Simulation summary

Crystal & Space group & Functional & E_f [eV per atom] \\
\hline
AuFeSe₂ & Ibam & r²SCAN+rVV10 & -0.23 \\
Ga₂Ni₃Ge & Pmma & DFT (r2SCAN) & -0.36 \\
ZnCu₂V & P4/mmm & DFT (r2SCAN) & -0.05 \\
Cs₃SbTe₄ & I-43m & r²SCAN+rVV10 & -0.84 \\
Ti₃B₂ & C2/m & DFT (r2SCAN) & -0.71 \\
ordered Mg₀.₇₅Hg₀.₂₅O & Pmn2₁ & DFT (r2SCAN) & -2.20 \\
VSI & C2/m & r²SCAN+rVV10 & -0.98 \\
Y2IrO5 & Pnma & DFT (r2SCAN) & -2.61 \\